Calculated properties

[SevenNet-l3i5+D3(BJ) (machine-learned potential)] CdZn2O3(010) slab in Imm2, no. 44, 10.0 Å film: surface energy σ = 1.1 J m-2
[PBEsol] CuCrSe2(11-20) slab in R3m, no. 160, 5.5 Å film: calculated band gap = 0.0 eV